r2SCAN+rVV10 run on rearranged NH2/NH-terminated amorphous Si3N4 after replacement of 3.4 NH2/nm² with Cl, cell area 1.16 nm² (remark: a rebuilt layer, which a real surface needn't reach; from a provisional projection; one patch of a glass that a learned potential made) finished: initial mean ICOHP of intact Si–N backbonds, surface Si later bonded to 1 added Cl = -7.99 eV, mean ICOHP per intact Si–N back bond in the modified surface, surface Si carrying 1 added Cl = -8.11 eV
r2SCAN+rVV10 run on AlN(0001) (initially 0.75 ML NH2 + 0.25 ML NH3 filling the Al top sites) with 3.0 Cl atoms per nm² in place of NH2, cell area 1.00 nm² (remark: from a provisional projection; the polar slab has an unscreened field) finished: initial mean ICOHP of intact Al–N backbonds, surface Al later bonded to 1 added Cl = -5.56 eV, mean ICOHP per intact Al–N back bond in the modified surface, surface Al carrying 1 added Cl = -5.67 eV